1. silicon (100)-(2×1) surface in which every dimer carries one NH2 group and one hydrogen atom (NH2 always on the same side of the row), reaction Si-H* + SiMe3(NMe2) → Si-SiMe3* + HNMe2 (SiMe3(NMe2) = (dimethylamino)trimethylsilane), 1.18 nm² of surface per supercell: r²SCAN+rVV10 (remark: this method missed its lab check on barriers; a higher saddle may lie on the way; the saddle covers only part of the step) ETS − EIS, with the adsorbed state as initial state (IS) 1.34 eV, saddle-point energy relative to the isolated reactants 0.79 eV
2. outward diffusion of S at the Al-terminated θ-CuAl2(001) surface, 1.4 S atoms/nm², from its most stable site 2.15 to 5 Å deep to that on the surface: r²SCAN+rVV10 on rescaled rev-vdW-DF2 geometries (remark: not checked against measurements) overall barrier height excluding zero-point energy 0.63 eV
3. surface step CH2* + O* → CH* + OH* on the (10-11) face of ruthenium: rev-vdW-DF2 stretched C-H bond length in the TS geometry (bond breaking) 1.35 Å, H···O distance in the TS geometry (bond making) 1.39 Å, absolute value of the transition-state imaginary frequency, frozen slab 1346 1/cm, transition-state net Bader charge of the adsorbate -1.13 e, zero-point energy correction to the forward activation energy -0.12 eV
4. wurtzite-type Al0.75Sc0.25N with lanthanum substituted on 8.33% of the cation sites, (0001) epitaxial film, biaxial strain of -1%, alloy modelled by one Al32Sc12La4N48 SQS, spatially uniform P reversal passing through hexagonal BN-like layers: r2SCAN meta-GGA (remark: the same calculation in r2SCAN+rVV10 missed its lab check; real films switch at far lower fields) intrinsic coercive field from the maximum slope of the switching path, forward 34.5 MV/cm, intrinsic Ec from the steepest slope of the path (backward) 32.9 MV/cm
5. bare amorphous HfO2, etch step *OH + *OH → *O + H2O(g) (H2O forming from OH and a neighbouring OH; once the site has reacted with 2 HCl), 1.19 nm² cell: r²SCAN+rVV10 (remark: not checked against measurements; a better way to the gas may need less; one patch of a glass that a learned potential made) E_des(product) 1.32 eV
6. W in Im-3m, under (123)[-1-11] shear, all other stress components relaxed: r2SCAN meta-GGA strain normal to the shear plane at 1.4% shear strain 0.0 %, strain normal to the shear plane at 3.5% shear strain 0.0 %, strain normal to the shear plane at 7% shear strain 0.2 %, strain normal to the shear plane at 10.5% shear strain 0.6 %, strain normal to the shear plane at 14% shear strain 1.1 %, strain normal to the shear plane at 17.5% shear strain 1.7 %
7. wurtzite GaN in P63mc, F on N's site next to a vacancy of Ga, charge 0, spin 1/2, about C1 symmetry, nucleus: N with 3 Ga at 1.92 to 1.93 Å, with the most spin: DD-PBE0 on HSE06 geometries isotropic hyperfine parameter A_iso of ¹⁴N 34.1 MHz, ¹⁴N dipolar HFCC A_dip (A∥ = A_iso + 2A_dip) 37.3 MHz, quadrupolar coupling constant CQ for nitrogen-14 3.94 MHz, Voronoi atomic spin population ρ 0.814 electrons
8. SiGe (space group F-43m) doped with 2.2×10²⁰ cm⁻³ Al occupying 0.926% of the Ge sublattice, ordered-alloy model without spin-orbit coupling, periodic arrangement of neutral dopant atoms, undoped bulk r2SCAN cell dimensions: r2SCAN meta-GGA (remark: the same calculation in HSE06 missed its lab check) calculated ΔEg on doping (host-like band edges) -0.021 eV
9. gas-phase reaction Y(OMe)3 + H2O → Y(OH)(OMe)2 + MeOH: PBE0-D3(BJ) transition-state imaginary wavenumber (magnitude) 802 1/cm, TS O-H bond distance (cleaving bond) 1.208 Å, TS Y-O bond distance (cleaving bond) 2.232 Å, TS O-H bond distance (bond being made) 1.219 Å, TS Y-O bond distance (bond being made) 2.268 Å
10. two H at a single O vacancy site in amorphous In Ga Zn oxide with In, Ga and Zn in the atomic ratio 2:1:3, at EF = E_CBM, against ½O2 and ½H2: HSE06 (relaxed in HSE06) (remark: a learned potential made the glass; not checked against measurements) σ(E_f) over sites, q = +2 0.54 eV, σ(E_f) over sites, q = 0 0.49 eV
11. rock salt ZnO with Mg on 8.33% of the cation sites, stress-free, one quasi-random Zn44Mg4O48 cell: HSE06 on r²SCAN+rVV10 geometries (remark: not checked against measurements) valence band edge relative to the wurtzite VBM, with levels aligned at the anions 0.07 eV, conduction-band offset relative to the wurtzite phase, aligned at the anions 0.32 eV
12. beta-Ga2O3 in C2/m, Ta on Ga's site, octahedral Ga site, charge +2, no free-carrier scattering, 1e20 defects/cm³, axes b < c < a: PBEsol (partly with r²SCAN force constants) + T-matrix and Boltzmann transport (remark: the same calculation in r2SCAN missed its lab check on dopants that give free carriers; the defect's scattering is probably a little low) κph (∥ a, 300 K) 9.62 W/mK, lattice contribution to the thermal conductivity along [010] at room temperature 15.5 W/mK, κ_lat normal to the ab plane at room temperature 12.3 W/mK
13. gas-phase electron-impact dissociative ionization e + PtS2 → PtS⁺ + S + 2e: CCSD(T)//ωB97X-D3(BJ) (remark: not checked against measurements; a large triples correction) thermodynamic threshold (T = 0 K) 12.79 eV
14. coplanar O_Se–V_Se defect pair in 2D 2H-WSe2 (free-standing monolayer): rev-vdW-DF2 (remark: a lower bound, as the guest's own compounds aren't counted; not checked against measurements) formation energy in charge state 0, W-rich conditions, with O in equilibrium with O2 gas -0.66 eV, formation energy in charge state 0, Se-rich conditions, with O in equilibrium with O2 gas 0.82 eV
15. pristine Cu2O(111), ordered monolayer of the phosphonic acid C10H6F17O3P (R-PO(OH)2 → RPO3H* + H*, R = 1H,1H,2H,2H-perfluorodecyl, H* on a surface anion), packing density 3.23 molecules/nm², 1 per supercell: r²SCAN+rVV10 on rev-vdW-DF2 geometries (remark: this kind of calculation missed its lab check; such changes were mostly too negative; a non-stoichiometric surface may be more stable; includes a rearrangement of the surface) work function change upon coating (vacuum level shift, no band bending) 0.27 eV
16. aqueous [Ga(CH4N2O)(H2O)5]³⁺ ion, octahedral, singlet, ligand bound by 1 carbonyl O; ligand, in any protonation state: urea: ωB97M-V/SMD//B3LYP-D4 with 12 explicit outer waters summed IAO partial charge of the outer waters 0.85 e